Simulation summary

gaseous HfCpCl2, name: dichloro(cyclopentadienyl)hafnium; CCSD(T)//ωB97X-D3(BJ) (remark: not checked against measurements); ionization energy without geometry relaxation: 6.84 eV; adiabatic ionization potential: 6.77 eV; vertical electron affinity (VEA): 0.74 eV
gas-phase dissociative electron attachment e⁻ + Bi(OMe)3 → Bi(OMe)2 + OCH3⁻; B2GP-PLYP-D3(BJ)//ωB97X-D3(BJ) (remark: not checked against measurements); thermodynamic threshold energy at 0 K: 1.30 eV
Cu(111) (clean surface), surface Cu atom (bonded to 9 Cu, and to Si of the adsorbate; level with the adsorbate-free surface's top heavy atom; Cu-Cu 2.48 to 2.55 Å, Cu-adsorbate Si 2.26 Å) beside reacted Si(nPr)Cl3 (split into C3H7Cl2Si (on Cu) and Cl (on Cu)), coverage = 1.14/nm2; PBEsol ΔSCF on r2SCAN+rVV10 geometries (remark: its lab check passed, but had no case like this; other products may be lower); Cu 2p3/2 core-level binding energy (CLBE, Fermi-level reference, aligned to one measured peak): 933.22 eV; Cu 2p3/2 binding energy shift relative to the substrate peak: 0.41 eV
germanium (Ge), zinc at an interstitial site, total spin moment of 1 μB in the +1 charge state and 0 μB in the 0 charge state; HSE (remark: such energies were too low in their lab check); Eem for electron capture at q = +1 (vertical, if radiative): 0.34 eV; E_abs for electron photoemission to the conduction band from q = 0 (vertical): 0.36 eV; classical (Franck-Condon) emission energy for radiative hole capture at charge 0: 0.43 eV; vertical photoionisation energy for hole release from charge state +1: 0.45 eV
zinc in place of an tungsten atom in amorphous W2N, averaged over sites; RPBE on r2SCAN geometries (remark: not checked against measurements; a learned potential made the glass; sites were chosen for an easy hop of the host's atom); Eb(solute–V_W), neighbouring pair, positive for attraction: 0.08 eV
reaction TaCp(CO)4(g) + 3 Al(CH3)3(g) + 28/11 H2(g) → Al3Ta(s) + CpH(g) + 27/22 C2H4(g) + 4 CO(g) + 72/11 CH4(g); r2SCAN+rVV10//rev-vdW-DF2 (remark: this method missed its lab check, putting depositions too far uphill); electronic energy of reaction: -0.57 eV; Gibbs reaction energy at 200 °C, all gases at 1 bar each: -3.56 eV; Gibbs reaction energy at 300 °C, all gases at 1 bar each: -4.22 eV; Gibbs reaction energy at 400 °C, all gases at 1 bar each: -4.85 eV
theta-aluminum(III) oxide in C2/m, #12, substitutional fluorine impurity at the oxygen site adjacent to hydrogen at an interstitial site, charge-state-specific ground-state geometry; HSE (remark: the pair may not be bound; not checked against measurements); lowest principal value of the elastic dipole tensor for q = +2, EF = E_VBM (positive = expansive): 0.3 eV; intermediate principal double-force moment of the defect (elastic dipole, positive = expansive), charge +2, Fermi level at the top of the valence band: 8.5 eV; highest principal component of the elastic dipole tensor, P_max (charge state +2, Fermi level at the valence band maximum, positive for expansion of the host): 9.1 eV
Al(CH3)Cl2(a) → AlCl2(a) + CH3(a) at the Al-terminated RuAl(100) surface; rev-vdW-DF2; r(Al···C) of the scissile bond in the transition structure: 2.53 Å; imaginary frequency of the transition state (magnitude, rigid slab): 55 cm-1; transition-state net Bader charge of the adsorbate: -1.53 e; ZPE difference between transition state and initial state: -0.04 eV